Computed values

Pd<sub>2</sub>GeSi (No. 26) by WC → volume 15.4 Å³ per atom
GaPd (No. 221) by r2SCAN meta-GGA → K<sub>0</sub> 154 GPa
ordered CdS₀.₂Se₀.₂Te₀.₆ (R3m, rhombohedral), R3m order with 14% unlike pairs by r2SCAN meta-GGA → volume 31.9 Å³ per atom
YBO<sub>2</sub>Se (No. 36), -1.2% axial strain in the [010] direction by MACE-MPA-0+D3(BJ) (machine-learned potential) → volume 18.9 Å³ per atom
PbMn2Cl6 (P-31m) by DD-RSH-CAM → total magnetic moment per atom 1.11 Bohr magnetons per atom
Sc2MnCuSi4 (Amm2), +2.4% biaxial strain in the (001) plane by DFT (PBEsol) → volume 14.7 Å³ per atom
Al<sub>2</sub>GaB<sub>2</sub>Sb<sub>5</sub> (No. 160), under 6 GPa by r2SCAN meta-GGA → a-axis lattice constant 3.990 Å, cell length c 99.79 Å, density 5.460 g/cm3, average nearest-neighbor distance ⟨d<sub>NN</sub>⟩ 2.402 Å, distance from boron to the closest atom in its first coordination shell 2.239 Å, longest center-to-vertex distance in the B coordination polyhedron 2.395 Å
Al<sub>7</sub>Co<sub>2</sub>Nb<sub>2</sub>Ta (No. 8) by SevenNet-0 (machine-learned potential) → volume 15.2 Å³ per atom
RhIrBaO<sub>6</sub> (No. 149) by MACE-MPA-0 (machine-learned potential) → formation enthalpy -1.43 eV atom⁻¹
TiPt2Al (Fm-3m) by DFT (PBEsol) (remark: without LO-TO splitting) → maximum zone-center phonon frequency (no LO-TO splitting) 269 cm⁻¹
cadmium nitride (No. 164) by DFT-LDA → formation enthalpy 0.51 eV atom⁻¹ [experimental value: Cd3N2 (anti-Tl2O3 type, Ia-3): formation enthalpy 162 kJ/mol]
SnTe2 (Pa-3), +1.5% biaxial strain in the (111) plane by HSE06 hybrid DFT → volume 36.8 Å³ per atom
Ga<sub>2</sub>CS (No. 115), keeping the Al<sub>2</sub>CS lattice by r2SCAN meta-GGA → calculated bandgap 0.66 eV
Ni<sub>5</sub>Co<sub>5</sub>Fe<sub>2</sub> (No. 12), +1% biaxial strain parallel to (010) by DFT (PBEsol) → total magnetic moment per atom 1.37 Bohr magnetons per atom
AlCuCo<sub>2</sub> (No. 123), keeping the Ru<sub>2</sub>CuAl lattice by DFT (PBEsol) → density of states within about 0.2 eV of the Fermi energy 1.034 states/eV per atom, Fermi velocity averaged over the Fermi surface 2.039 10⁵ m/s, spin polarization near E<sub>F</sub> -50.87 %, Hill-averaged shear modulus G<sub>H</sub> 41.72 GPa, E<sub>VRH</sub> 107.4 GPa, C<sub>11</sub> 194.8 GPa
CrLuB<sub>4</sub> (No. 65) by DFT (PBEsol) → formation enthalpy -0.73 eV atom⁻¹